OH-terminated amorphous InGaZnO4 (6.9 OH nm⁻²), Zr atom (in C7H11NZr; bonded to N and 5 C, and to 3 O of the surface) of the adsorbed product of the step O-H* + O-Zr(C5H5)(NMe2)2* → (O)2Zr(C5H5)(NMe2)* + HNMe2 (earlier: ZrCp(NMe2)3 binds at O-H and loses NMe2 as HNMe2), surface coverage 0.86 nm⁻² / HSE06 ΔSCF on r²SCAN+rVV10 geometries (remark: not checked against measurements; one small patch, and a learned potential made the glass; the surface is metastable, as it has a lower form; the product may have lower forms; less sure for a transition metal in a compound) / Zr 3d5/2 core-level shift (CLS) vs. gas-phase CpZr(NMe2)3 Zr bonded to 3 N and 5 C 0.88 eV